DFT results

LDA gives ordered Zn0.5Cd0.5O (P4/mmm, No. 123) (remark: doubtful) a DOS within ~0.2 eV of E_F of 0.049 states/eV per atom.
LAK gives the Zr-Pd-Pb compound ZrPdPb2 (P4/nmm, No. 129) a DOS within ~0.2 eV of E_F of 0.431 states/eV per atom.
PBEsol gives the Ag-Cu-In compound AgCu2In (F-43m, No. 216) a DOS within ~0.2 eV of E_F of 0.268 states/eV per atom and an average Fermi velocity of 12.81 10⁵ m/s.
PBE gives MoAg (Cmmm) a DOS within ~0.2 eV of E_F of 0.672 states/eV per atom and an average Fermi velocity of 5.652 10⁵ m/s.
PBE predicts that NiPtGeSi (Pmn21, No. 31) (ε_[010] = +1.5%, uniaxial) has a DOS within ~0.2 eV of E_F of 0.259 states/eV per atom.
PBE predicts that ruthenium tungsten oxide (RuWO5) (Amm2, No. 38) (ε_biax = +1.5% in the (010) plane) has a DOS within ~0.2 eV of E_F of 0.284 states/eV per atom.
PBEsol gives PdAuAg6 (P4/mmm) (-0.8% biaxial strain in the (001) plane) a DOS within ~0.2 eV of E_F of 0.225 states/eV per atom, an E(ε) − E(0) of 0.860 meV/atom and a half-trace of the in-plane stress tensor (compression negative) of -0.901 GPa.
PBE gives Fe3Co2Ni (P4/mmm) a DOS within ~0.2 eV of E_F of 1.021 states/eV per atom, an electron spin polarization in an energy window around E_F of -72.80 % and a max. atomic spin moment m_s of 2.758 Bohr magnetons.
LDA gives CoPtCu2 (Cmmm) a DOS within ~0.2 eV of E_F of 1.242 states/eV per atom, an average Fermi velocity of 2.503 10⁵ m/s, an electron spin polarization in an energy window around E_F of -71.10 % and a max. atomic spin moment m_s of 1.750 Bohr magnetons.
LDA gives NiAs-type SnCu (P63/mmc) (-0.5% uniaxial strain along [0001]) a DOS within ~0.2 eV of E_F of 0.318 states/eV per atom, an average Fermi velocity of 11.29 10⁵ m/s, an E(ε) − E(0) of 0.223 meV/atom and a uniaxial normal stress (compression negative) of -0.941 GPa.
PBEsol predicts that cobalt nickel silicide (CoNiSi4) (P4/mmm, No. 123) (ε_biax = -1% in the (001) plane) has a DOS within ~0.2 eV of E_F of 0.175 states/eV per atom, an E(ε) − E(0) of 2.087 meV/atom and a half-trace of the in-plane stress tensor (compression negative) of -2.576 GPa.
PBEsol gives ordered CoGa0.5Al0.5 (P4/mmm, No. 123) (ε_[110] = +1%, uniaxial) a DOS within ~0.2 eV of E_F of 0.524 states/eV per atom, an average Fermi velocity of 2.573 10⁵ m/s, an E(ε) − E(0) of 0.954 meV/atom and a uniaxial normal stress (compression negative) of 2.749 GPa.